{"compound": "Sn3Te2Se", "space_group": "Cmc21", "method": "r2SCAN+rVV10", "ρ [g cm⁻³]": 6.22, "cohesive energy per atom [eV/atom]": 3.34}
{"compound": "Ho₁₃Cr₅Sb₆O₄₂", "space_group": "P1", "method": "r2SCAN+U", "ρ [g cm⁻³]": 7.91, "ΔE vs. competing phases [meV atom⁻¹]": -4}
{"compound": "Mg₂HfN₂", "space_group": "R3̄m", "method": "r2SCAN+rVV10", "ρ [g cm⁻³]": 6.34, "ΔE vs. competing phases [meV atom⁻¹]": 67, "cohesive energy per atom [eV/atom]": 5.31, "total DOS at the Fermi energy [per eV per atom]": 0.14}
{"compound": "Ga4Se3S", "space_group": "P63/mmc", "method": "r2SCAN+rVV10", "ρ [g cm⁻³]": 4.77, "ΔE vs. competing phases [meV atom⁻¹]": 4, "cohesive energy per atom [eV/atom]": 3.61}
{"compound": "TlGaTe₂", "space_group": "I4/mcm", "method": "r2SCAN+rVV10", "ρ [g cm⁻³]": 7.18, "ΔE vs. competing phases [meV atom⁻¹]": -75, "cohesive energy per atom [eV/atom]": 3.04}
{"compound": "half-Heusler LiAuSb", "method": "r2SCAN meta-GGA", "ρ [g cm⁻³]": 8.52, "ΔE vs. competing phases [meV atom⁻¹]": -90, "total DOS at the Fermi energy [per eV per atom]": 0.38}
{"compound": "Tl3PbZrTe4I", "space_group": "C2/c", "method": "r2SCAN+rVV10", "ρ [g cm⁻³]": 7.37, "ΔE vs. competing phases [meV atom⁻¹]": 56, "cohesive energy per atom [eV/atom]": 3.38}
{"compound": "Ag₆SF₂", "space_group": "P3̄1m", "method": "r2SCAN meta-GGA", "ρ [g cm⁻³]": 8.22, "ΔE vs. competing phases [meV atom⁻¹]": 52, "total DOS at the Fermi energy [per eV per atom]": 0.13}
{"compound": "Lu₂Rh₃Al₉", "space_group": "Cmcm", "method": "r2SCAN meta-GGA", "ρ [g cm⁻³]": 6.62, "ΔE vs. competing phases [meV atom⁻¹]": -86, "cohesive energy per atom [eV/atom]": 4.96, "total DOS at the Fermi energy [per eV per atom]": 0.31}
{"compound": "Hf₂Ti₂N₃Cl₂", "space_group": "P3̄m1", "method": "DFT-LDA", "ρ [g cm⁻³]": 8.03, "ΔE vs. competing phases [meV atom⁻¹]": 27, "total DOS at the Fermi energy [per eV per atom]": 0.34}
{"compound": "CrB-type CaSi", "method": "GGA-PBEsol", "ρ [g cm⁻³]": 2.46, "total DOS at the Fermi energy [per eV per atom]": 0.48, "expt.": "density 2.39 g/cm³"}
{"compound": "TlPb2BiAsF5", "space_group": "R3m", "system": "no spin", "method": "rev-vdW-DF2", "ρ [g cm⁻³]": 7.58}
{"compound": "VO", "space_group": "P63/mmc", "method": "r2SCAN+U", "ρ [g cm⁻³]": 5.57, "ΔE vs. competing phases [meV atom⁻¹]": 34, "expt.": "VO (Fm-3m): density 5.758 g/cm³"}
{"compound": "LiGaSi₅As₆", "space_group": "P31m", "method": "r2SCAN meta-GGA", "ρ [g cm⁻³]": 3.70, "ΔE vs. competing phases [meV atom⁻¹]": 40, "cohesive energy per atom [eV/atom]": 3.67}
{"compound": "PbMnSBr₂", "space_group": "Pnma", "method": "r2SCAN+U+rVV10", "ρ [g cm⁻³]": 5.75, "ΔE vs. competing phases [meV atom⁻¹]": 42}
{"compound": "columbite-type NiV2O6", "space_group": "Pbcn", "method": "r2SCAN+U", "ρ [g cm⁻³]": 4.81, "ΔE vs. competing phases [meV atom⁻¹]": 7}
{"compound": "Sc₃C₄", "space_group": "Immm", "method": "r2SCAN meta-GGA", "ρ [g cm⁻³]": 3.59, "ΔE vs. competing phases [meV atom⁻¹]": 55, "cohesive energy per atom [eV/atom]": 6.58, "total DOS at the Fermi energy [per eV per atom]": 0.23}
{"compound": "AgAuGa₂Te₄", "space_group": "I4̄", "method": "r2SCAN+rVV10", "ρ [g cm⁻³]": 6.65, "ΔE vs. competing phases [meV atom⁻¹]": 21, "cohesive energy per atom [eV/atom]": 3.14}
{"compound": "LiCuO2", "space_group": "P63/m", "method": "r2SCAN+U", "ρ [g cm⁻³]": 2.93, "ΔE vs. competing phases [meV atom⁻¹]": 79}
{"compound": "K₂ReN₃", "space_group": "Cmcm", "method": "r2SCAN meta-GGA", "ρ [g cm⁻³]": 4.16, "ΔE vs. competing phases [meV atom⁻¹]": 49, "cohesive energy per atom [eV/atom]": 4.34}
{"compound": "Ba₃Y₄O₉", "space_group": "R3̄c", "method": "r2SCAN meta-GGA", "ρ [g cm⁻³]": 5.56, "ΔE vs. competing phases [meV atom⁻¹]": -3, "cohesive energy per atom [eV/atom]": 6.49}
{"compound": "Mg₂SeS", "space_group": "R3̄m", "method": "r2SCAN+rVV10", "ρ [g cm⁻³]": 3.51, "ΔE vs. competing phases [meV atom⁻¹]": 16, "cohesive energy per atom [eV/atom]": 3.92}
{"compound": "Cs2BeTiO4", "space_group": "F-43m", "method": "r2SCAN meta-GGA", "ρ [g cm⁻³]": 4.92, "ΔE vs. competing phases [meV atom⁻¹]": 44, "cohesive energy per atom [eV/atom]": 5.32}
{"compound": "Hf2Pt2InAs", "space_group": "I-42d", "method": "r2SCAN meta-GGA", "ρ [g cm⁻³]": 12.73, "ΔE vs. competing phases [meV atom⁻¹]": 28, "cohesive energy per atom [eV/atom]": 5.90}